Simulation summary

RPBE ΔSCF on r2SCAN+rVV10 geometries predicts that an O atom (in OH; bonded to H, and to 3 Mo of the surface; one of 2 alike) of reacted H2O2 (split into 2 × OH (on Mo)) on bare Mo(110) (coverage 0.89 per nm²) (remark: not checked against measurements; other products may be lower) has a core-level O 1s binding-energy shift (relative to O bonded to H and O in gaseous H2O2, after adding the adsorbate-free surface's work function) of -4.05 eV.

PBEsol ΔSCF on r2SCAN+rVV10 geometries gives an O atom (bonded to 3 W of the surface) of reacted N2O (split into N2 (on W) and O (on W)) on bare W(110) (coverage 0.88 per nm²) (remark: not checked against measurements; other products may be lower) a core-level O 1s binding-energy shift (relative to O bonded to N in gaseous N2O, after adding the adsorbate-free surface's work function) of -6.10 eV.

HSE06 ΔSCF gives an O atom (bonded to 2 Si at 1.61 Å with an angle of 123°; 3.5 Å from the defect's centre; 0.4 Å into the amorphous SiO2 from the interface) at a Si dangling bond (backed by three Si, a centre of the Pb family) (charge +1; 2.6 Å into the Si from the interface) in a stack of model structure 2 for the SiO2-on-Si(110) system (remark: atoms' shifts narrowly missed their lab check; one small model of the interface) a core-level O 1s binding-energy shift (relative to the same atom without the defect) of 0.47 eV.

r2SCAN ΔSCF predicts that an O atom (of a hydroxyl; neighbours Ga at 2.02 Å (which has 5 O), In at 2.18 Å (5 O); H at 1.002 Å; 1.0 Å from the defect) at interstitial H (charge -1; as a hydroxyl; nearest metals Ga at 2.5 Å, In at 2.6 Å, In at 2.9 Å, Ga at 2.9 Å and In at 3.0 Å) in low-density amorphous structure of InGaZnO4 at 5.24 grams per cubic centimetre (remark: a learned potential made the glass; metals trap two of the electrons, and in HSE06 such forms are almost never as stable as charge +1; includes a lasting rearrangement of the glass; without the cell's charged background, about 0.2 eV higher per unit of positive charge) has a core-level O 1s binding-energy shift (relative to its element's mean in the defect-free film) of 0.69 eV.

r2SCAN ΔSCF predicts that the point defect Be_Hf in monoclinic HfO2 (charge -2, atom: O with 3 Hf at 2.07 to 2.13 Å, 2.3 Å from the defect) (remark: such values missed their lab check) has a core-level O 1s binding-energy shift (relative to the same site in the perfect crystal) of -1.16 eV, a core-level O 1s binding-energy shift (relative to the mean over O's sites in the perfect crystal) of -0.91 eV, an initial-state part of the O 1s shift (relative to the same site in the perfect crystal) of -1.11 eV and a final-state (screening) part of the O 1s shift (relative to the same site in the perfect crystal) of -0.05 eV.

PBEsol ΔSCF on HSE06 geometries gives an O atom (bonded to 2 Si at 1.64 Å with an angle of 142°; 4.1 Å from the defect's centre; 0.1 Å into the Si from the interface) at a Si dangling bond (backed by three Si) (charge +1; 1.0 Å into the Si from the interface) in a stack of HfSiO4-on-silicon system with (001) substrate orientation (remark: atoms' shifts narrowly missed their lab check; one small model of the interface; includes this model's interface dipole) a core-level O 1s binding-energy shift (relative to the mean line inside the amorphous HfSiO4 without the defect) of -0.21 eV, an initial-state part of the O 1s shift (relative to the mean line inside the amorphous HfSiO4 without the defect) of 0.50 eV and a final-state (screening) part of the O 1s shift (relative to the mean line inside the amorphous HfSiO4 without the defect) of -0.71 eV.

r2SCAN ΔSCF on r2SCAN+rVV10 geometries predicts that an O atom (bonded to Ru) of intact adsorbed RuO4 on bare Ru(0001) (coverage 0.99 per nm²) (remark: not checked against measurements; partly dissociated, with a bond stretched by over 18%; at best metastable, as a reacted form is lower) has a core-level O 1s binding-energy shift (relative to O bonded to Ru in gaseous RuO4, after adding the adsorbate-free surface's work function) of -5.04 eV, an initial-state part of the O 1s shift (relative to O bonded to Ru in gaseous RuO4, after adding the adsorbate-free surface's work function) of -1.14 eV and a final-state (screening) part of the O 1s shift (relative to O bonded to Ru in gaseous RuO4, after adding the adsorbate-free surface's work function) of -3.90 eV.

r2SCAN ΔSCF gives a hydroxyl's O at interstitial H (charge -1; with two electrons trapped on metals) in amorphous In-Ga-Zn oxide (In:Ga:Zn = 5:1:3) (remark: a learned potential made the glass; without the cell's charged background, about 0.2 eV higher per unit of positive charge; most sites may ionize in a larger cell; some sites aren't minima in HSE06; most sites include a lasting rearrangement of the glass; most sites are probably less stable than at charge +1) a core-level O 1s binding-energy shift (relative to its element's mean in the defect-free film, mean over 16 sites) of 1.16 eV, a core-level O 1s binding-energy shift (relative to its element's mean in the defect-free film, lowest of 16 sites) of 0.29 eV, a core-level O 1s binding-energy shift (relative to its element's mean in the defect-free film, highest of 16 sites) of 2.03 eV, a core-level O 1s binding-energy shift (relative to its element's mean in the defect-free film, mean over the 6 sites where it's bonded to 2 In and 1 Zn) of 1.01 eV and a core-level O 1s binding-energy shift (relative to its element's mean in the defect-free film, mean over the 3 sites where it's bonded to 3 In) of 1.03 eV.